DFT results

According to mBJ, Hf$_{2}$TiSiO$_{8}$ in Cmm2 (remark: doubtful) has an electron band mass of 3.53 m_0. According to PBEsol, NaLi2YP2 in P-3m1 has an electron band mass of 0.41 m_0. According to LDA, CaPb$_{2}$SnTe$_{3}$S in Pm has an electron band mass of 0.33 m_0. At the rVV10 level, SrMgSCl$_{2}$ in P2/m shows an electron band mass of 0.34 m_0. According to AM05, LiCd$_{2}$AlTe$_{4}$ in I$\bar{4}$2m has an electron band mass of 0.14 m_0. According to r2SCAN, NaLiGaSbS$_{4}$ in P2/m (lattice fixed to that of NaLiScSbS$_{4}$) (remark: doubtful) has an electron band mass of 0.47 m_0. At the r2SCAN level, Cd$_{5}$Be$_{3}$S$_{7}$Te in Cm shows an electron band mass of 0.22 m_0. At the LDA level, ZrPtS$_{4}$ in C2/m shows an electron band mass of 0.82 m_0.